Cu(110) (clean surface), tricarbonyl(trimethylenemethane)ruthenium adsorbed on a full inhibitor layer of (dimethylamino)trimethylsilane (bound by SiMe3(NMe2) → SiC5H14N* + ½ H2; 1.9 per nm²), less one molecule per cell,, lateral cell area: 1.08 nm² by rev-vdW-DF2//r2SCAN+rVV10 (remark: not checked against measurements) -> energy change on adsorption of the intact molecule (negative if bound) -1.43 eV